Simulation summary

Task: estimate the HSE result for a nitrogen atom occupying an oxygen lattice site (N_O) in monoclinic hafnium oxide (3-fold Hf-coordinated O site, mean distance 2.08 Å, total magnetic moment 1 μB for q = +4 and 0 μB for q = +3, metastable configuration for q = +4) (remark: it has rearranged away from the named sites; one charge is never the lowest (negative U)).
Answer: (4+/3+) charge transition level above the VBM 1.18 eV and (4+/3+) charge transition level below the CBM 4.54 eV

Q: What does G₀W₀@r2SCAN + r2SCAN relaxation energies give for arsenic at an interstitial site (As_i) in cubic yttrium oxide (remark: a lower state may be missing; the host's gap may be too narrow; not converged with the cell's size; not checked against measurements)?
A: The (1+/1−) charge transition level above the VBM is 3.85 eV and the (1−/3−) charge transition level above the VBM is 4.34 eV.

Q: What does r²SCAN give for an interstitial Sb in fluorinated silica glass (SiOF) containing 7% F (averaged over the lowest-energy site in each cell) (remark: not checked against measurements; the glass is a bond-switching model)?
A: The (3+/2+) charge transition level above the VBM is 0.33 eV, the (2+/1+) charge transition level above the VBM is 1.36 eV, the (1+/0) charge transition level above the VBM is 2.83 eV and the (0/1−) charge transition level above the VBM is 5.48 eV.

Q: What does r2SCAN+rVV10 give for a vacancy of S in free-standing monolayer 2H-MoS2 (remark: such values missed their lab check)?
A: The (0/1−) charge transition level above the VBM is 1.56 eV, the (0/1−) charge transition level below the CBM is 0.21 eV and the vacuum-referenced (0/-1) charge transition level is -4.60 eV.

Q: What does HSE give for Ge on As's site in α-As2Te3 (space group C2/m) (on the 4i site with 6 Te neighbours at a mean 2.87 Å) (remark: spin-orbit coupling matters here, and is left out; may be too deep; a charge may not be stable; a less sure level; this method missed its lab check)?
A: The (1+/0) charge transition level above the VBM is 0.18 eV and the (1+/0) charge transition level below the CBM is 0.59 eV.

Q: What does r²SCAN give for Cr on Zr's site in monoclinic ZrO2 (space group P21/c) (in its lowest form at each charge) (remark: not checked against measurements)?
A: The (0/1−) charge transition level above the VBM is 1.21 eV, the pressure coefficient of ε(0/-1) − EV is 10 meV/GPa and the rate of change with pressure of EC − ET for the (0/-1) level is -10 meV/GPa.

Q: What does r2SCAN+rVV10 give for Hf adsorbed on free-standing monolayer 1T-SnS2 (remark: the carrier is lower when delocalised; such values missed their lab check)?
A: The (1−/2−) charge transition level above the VBM is 2.13 eV, the (1−/2−) charge transition level below the CBM is -0.18 eV and the vacuum-referenced (-1/-2) charge transition level is -4.98 eV.

Q: What does r²SCAN give for a sodium atom occupying a calcium lattice site (Na_Ca) in fluorite calcium fluoride (ground-state configuration in each charge state) (remark: one charge would lose its carrier to a band; not checked against measurements)?
A: The (1+/0) charge transition level above the VBM is -0.23 eV, the pressure coefficient of ε(+1/0) − EV is -12 meV/GPa and the rate of change with pressure of EC − ET for the (+1/0) level is 79 meV/GPa.

Q: What does HSE give for a zirconium atom occupying a boron lattice site (Zr_B) in Al7BN8 (space group Cm, no. 8) (ordered alloy) (remark: less sure for a partly filled d or f shell; a charge may not be stable; the carriers may be the host's own; the host's gap may be too narrow; this method missed its lab check)?
A: The (0/1−) charge transition level above the VBM is 4.93 eV, the (0/1−) charge transition level below the CBM is 0.12 eV, the (1−/2−) charge transition level above the VBM is 5.00 eV and the (1−/2−) charge transition level below the CBM is 0.06 eV.

Q: What does HISS give for the oxygen self-interstitial (O_i) in bixbyite indium oxide (space group Ia-3, no. 206) (spin-polarized, total moment 0 μB at charge state +2 and 1 μB at charge state +1, not the lowest-energy structure but a metastable one at charge state +2) (remark: this method missed its lab check)?
A: The (2+/1+) charge transition level above the VBM is 1.05 eV and the (2+/1+) charge transition level below the CBM is 2.50 eV.

Q: What does PBEsol on r2SCAN geometries give for an extra Cu atom in amorphous Nb2O5 (mean over cells' lowest sites) (remark: not checked against measurements; a learned potential made the glass)?
A: The (2+/1+) charge transition level above the VBM is 1.37 eV.

Task: estimate the r2SCAN+rVV10 + spin-orbit coupling result for Au atom occupying the N lattice site of a freestanding h-BN single layer (remark: such values missed their lab check).
Answer: (2+/1+) charge transition level above the VBM -1.47 eV, vacuum-referenced (+2/+1) charge transition level -7.51 eV, (1+/0) charge transition level above the VBM 1.20 eV, vacuum-referenced (+1/0) charge transition level -4.84 eV, (0/1−) charge transition level above the VBM 4.54 eV and vacuum-referenced (0/-1) charge transition level -1.50 eV

Task: estimate the DD-RSH-CAM + a hydrogenic model with r2SCAN's band mass result for a magnesium atom occupying an indium lattice site (Mg_In) in AlIn3As4 (space group P-43m, no. 215) (ordered alloy) (remark: spin-orbit coupling matters here, and is left out; this method missed its lab check).
Answer: (0/1−) charge transition level above the VBM 0.04 eV and (0/1−) charge transition level below the CBM 1.11 eV

Q: What does HSE give for Mg on In's site in free-standing monolayer InSe (remark: such values missed their lab check)?
A: The (1+/0) charge transition level above the VBM is 0.71 eV, the (1+/0) charge transition level below the CBM is 1.56 eV, the vacuum-referenced (+1/0) charge transition level is -5.73 eV, the (0/1−) charge transition level above the VBM is 1.11 eV, the (0/1−) charge transition level below the CBM is 1.16 eV and the vacuum-referenced (0/-1) charge transition level is -5.33 eV.

Q: What does r2SCAN with HSE06 band edges give for an yttrium atom occupying a carbon lattice site (Y_C) in 4H-silicon carbide (space group P6_3mc, no. 186) (Wyckoff 2a site, 4-fold coordinated by Si, mean neighbour distance 1.89 Å) (remark: a charge may not be stable; an unsure finite-size correction; less sure for a partly filled d or f shell; the host's gap may be too narrow; this method missed its lab check)?
A: The (5+/4+) charge transition level above the VBM is 0.03 eV and the (5+/4+) charge transition level below the CBM is 3.10 eV.

Q: What does r²SCAN give for the gallium self-interstitial (Ga_i) in wurtzite gallium nitride (space group P6_3mc, no. 186) (spin magnetic moments of 0 and 1 μB in charge states +3 and +2, respectively) (remark: this method missed its lab check)?
A: The (3+/2+) charge transition level above the VBM is 1.35 eV and the (3+/2+) charge transition level below the CBM is 1.01 eV.

Task: estimate the DD-RSH-CAM result for fluorine at an interstitial site (F_i) in tantalum(V) nitride (space group Cmcm, no. 63) (remark: a lower state may be missing; the guest may have taken a host atom's site; this method missed its lab check).
Answer: (3+/1+) charge transition level above the VBM 1.00 eV, (3+/1+) charge transition level below the CBM 1.30 eV, (1+/1−) charge transition level above the VBM 1.42 eV and (1+/1−) charge transition level below the CBM 0.88 eV

Q: What does r2SCAN with HSE06 band edges give for a copper atom occupying an aluminum lattice site (Cu_Al) in α-aluminum fluoride (remark: less sure for a partly filled d or f shell; the host's gap may be too narrow; this method missed its lab check)?
A: The (0/1−) charge transition level above the VBM is 4.57 eV and the (0/1−) charge transition level below the CBM is 5.95 eV.

Task: estimate the HSE result for free-standing 1T-HfS2 monolayer with Al at the Hf site (remark: such values missed their lab check).
Answer: (1+/1−) charge transition level above the VBM 0.44 eV, (1+/1−) charge transition level below the CBM 1.74 eV and vacuum-referenced (+1/-1) charge transition level -6.61 eV

Q: What does DD-r2SCAN give for a phosphorus atom occupying an oxygen lattice site (P_O) in B1 magnesium oxide (ground-state configuration in each charge state) (remark: not checked against measurements)?
A: The (0/1−) charge transition level above the VBM is 4.39 eV, the pressure coefficient of ε(0/-1) − EV is 25 meV/GPa and the rate of change with pressure of EC − ET for the (0/-1) level is 39 meV/GPa.

Q: What does HSE give for an osmium atom occupying a silicon lattice site (Os_Si) in quartz (silica) (space group P3_221, no. 154) (spin-polarized, total moment 0 μB at charge state 0 and 1 μB at charge state -1, not the lowest-energy structure but a metastable one at charge state -1) (remark: the spin is unsure; a lower electronic state was found)?
A: The (0/1−) charge transition level above the VBM is 5.28 eV and the (0/1−) charge transition level below the CBM is 2.55 eV.

Task: estimate the HSE result for a cadmium atom occupying a silicon lattice site (Cd_Si) in beta-silicon nitride (remark: the host's gap may be too narrow).
Answer: (1−/2−) charge transition level above the VBM 1.45 eV and (1−/2−) charge transition level below the CBM 4.32 eV

Q: What does DD-r2SCAN give for substitutional aluminum paired with substitutional boron (Al_Si–B_Si) in silicon-I (ground-state configuration in each charge state) (remark: the pair may not be bound)?
A: The (1−/2−) charge transition level above the VBM is 0.47 eV, the pressure coefficient of ε(-1/-2) − EV is -6 meV/GPa and the rate of change with pressure of EC − ET for the (-1/-2) level is -11 meV/GPa.

Q: What does r2SCAN with HSE06 band edges + a hydrogenic model with r2SCAN's band mass give for a tellurium atom occupying an arsenic lattice site (Te_As) in CuAu-ordered AlGaAs2 (ordered alloy) (remark: not converged with the cell's size; this method missed its lab check)?
A: The (1+/0) charge transition level above the VBM is 1.83 eV and the (1+/0) charge transition level below the CBM is 0.02 eV.

Task: estimate the r2SCAN+rVV10 result for 1T-ZrS2 (monolayer, free-standing), defect: V_Zr (remark: one charge is never the lowest in HSE06 (negative U); such values missed their lab check).
Answer: (2+/1+) charge transition level above the VBM 0.19 eV, (2+/1+) charge transition level below the CBM 1.34 eV, vacuum-referenced (+2/+1) charge transition level -6.61 eV, (1+/0) charge transition level above the VBM 0.02 eV, (1+/0) charge transition level below the CBM 1.51 eV and vacuum-referenced (+1/0) charge transition level -6.78 eV

Q: What does HSE give for H on Se's site in free-standing monolayer 1T-SnSe2 (remark: depends on the cell's size; such values missed their lab check)?
A: The (0/1−) charge transition level above the VBM is 1.60 eV, the (0/1−) charge transition level below the CBM is -0.08 eV and the vacuum-referenced (0/-1) charge transition level is -4.98 eV.

Task: estimate the r2SCAN with HSE06 band edges result for Ga on Cu's site in Cu2O (space group Pn-3m) (remark: not converged with the cell's size; spin-orbit coupling matters here, and is left out; a charge may not be stable).
Answer: (2+/1+) charge transition level above the VBM 0.24 eV and (2+/1+) charge transition level below the CBM 1.79 eV

Q: What does HSE give for substitutional defect Bi_Te in an unsupported 2H-MoTe2 sheet one monolayer thick (remark: such values missed their lab check)?
A: The (1+/0) charge transition level above the VBM is -0.01 eV, the (1+/0) charge transition level below the CBM is 1.58 eV, the vacuum-referenced (+1/0) charge transition level is -5.23 eV, the (0/1−) charge transition level above the VBM is 0.60 eV, the (0/1−) charge transition level below the CBM is 0.97 eV and the vacuum-referenced (0/-1) charge transition level is -4.61 eV.

Task: estimate the rev-vdW-DF2 result for free-standing 1T-ZrSe2 monolayer with Ti at the Zr site (remark: such values missed their lab check).
Answer: (0/1−) charge transition level above the VBM 0.54 eV, (0/1−) charge transition level below the CBM -0.08 eV and vacuum-referenced (0/-1) charge transition level -5.22 eV

Task: estimate the HSE result for an oxygen monovacancy paired with an oxygen monovacancy (V_O–V_O) in quartz-type germanium dioxide (ground-state configuration in each charge state) (remark: its two charges lie on unlike sites or axes; not checked against measurements).
Answer: (0/1−) charge transition level above the VBM 5.18 eV, pressure coefficient of ε(0/-1) − EV 81 meV/GPa and rate of change with pressure of EC − ET for the (0/-1) level -25 meV/GPa

Q: What does DD-r2SCAN give for P on Si's site in Si2N2O (space group Cmc21) (in its lowest form at each charge) (remark: not checked against measurements)?
A: The (1+/1−) charge transition level above the VBM is 5.68 eV, the pressure coefficient of ε(+1/-1) − EV is 46 meV/GPa and the rate of change with pressure of EC − ET for the (+1/-1) level is 17 meV/GPa.

Q: What does r2SCAN+rVV10 + spin-orbit coupling give for Mg_Ga point defect in suspended monolayer GaS (remark: such values missed their lab check)?
A: The (1+/0) charge transition level above the VBM is 0.36 eV, the (1+/0) charge transition level below the CBM is 2.45 eV, the vacuum-referenced (+1/0) charge transition level is -6.13 eV, the (0/1−) charge transition level above the VBM is 1.11 eV, the (0/1−) charge transition level below the CBM is 1.69 eV and the vacuum-referenced (0/-1) charge transition level is -5.38 eV.